First-principles data

Q: What does r2SCAN meta-GGA give for Ni₆TbSi₄ (space group P6̄m2)?
A: The ΔE_f is -0.69 eV per atom.

Task: estimate the r2SCAN meta-GGA result for the (110) surface of MgRuO4 (space group P2/c).
Answer: non-dissociative H₂ adsorption energy with the r2SCAN functional -0.15 eV